Calculated properties

Crystal	Space group	Case	Theory	Remark	Result
HgIn4As4Se	R3m	-	PBEsol	-	softest optical mode frequency at q = 0 (negative if unstable) 21.79 1/cm
InSbS3	Cmc2_1	-2.4% [010] uniaxial strain	HSE06+D3(BJ)	-	softest optical mode frequency at q = 0 (negative if unstable) 36.08 1/cm
V3Fe5	R32	in the Mn3Fe5 lattice	r2SCAN	doubtful; without LO-TO splitting	highest optical phonon frequency at Γ 269 1/cm
TaRuC	P-62m	-	PBEsol	-	K_0 339 GPa
Al4SbN3	P21	-	PET-OMAD-S+D3(BJ) (machine-learned potential)	-	heat of formation -0.8 eV/atom
NaSr2AsO	P4/mmm	-	PBEsol	-	atomic volume 22 Å³/atom
CsLiHgF6	P312	-	PET-MAD-S 1.6 (machine-learned potential)	-	atomic volume 19 Å³/atom
CdTlGaSe2Te2	C2	in the CdInGaSe2Te2 lattice	r2SCAN	-	calculated bandgap energy 0.8 eV
TiPdP	P-62m	-	PET-OMat-S (machine-learned potential)	-	arithmetic mean of the Voigt and Reuss shear moduli 58.99 GPa; Hill Young's modulus E_H 157.3 GPa; elastic stiffness constant C11 231.8 GPa; elastic stiffness constant C12 123.1 GPa; elastic stiffness constant C13 131.7 GPa; elastic stiffness constant C33 187.9 GPa
SrCaCl2Br2	P-1	-	r2SCAN	-	atomic volume 31 Å³/atom
TiAg	Pmma	(010) in-plane biaxial strain of +1.2%	r2SCAN	-	net magnetization 0.7 Bohr magnetons per atom
Ga2AlAsS3	Cm	-	PET-OMAD-S (machine-learned potential)	-	heat of formation -0.7 eV/atom